- InGa₂B₂P₅ in R3m, no. 160: HSE06 hybrid DFT computed lowest direct band-gap energy E_dir 0.860 eV
- CaSb₂TiO₆ in R3, no. 146: r2SCAN meta-GGA computed lowest direct band-gap energy E_dir 3.408 eV
- CdZn₄Te₅ in P3m1, no. 156, +1% biaxial strain in the (0001) plane: HSE06 hybrid DFT computed lowest direct band-gap energy E_dir 1.853 eV
- GaAl₂As₂Bi in I-4m2, no. 119: HSE06 hybrid DFT computed lowest direct band-gap energy E_dir 0.989 eV
- Al₄PAs₂Sb in I-4, no. 82, on the lattice of Ga4PAs2Sb: GGA-PBEsol computed lowest direct band-gap energy E_dir 0.982 eV
- SrPb₅Te₆ in C2/m, no. 12, at 4.5 GPa: optB88-vdW computed lowest direct band-gap energy E_dir 0.946 eV
- Mg₂Zn₃S₄Te in R3m, no. 160, +0.75% biaxial strain in the (0001) plane: mBEEF computed lowest direct band-gap energy E_dir 0.988 eV
- delafossite AgAlO2 in R-3m: B1WC computed lowest direct band-gap energy E_dir 4.229 eV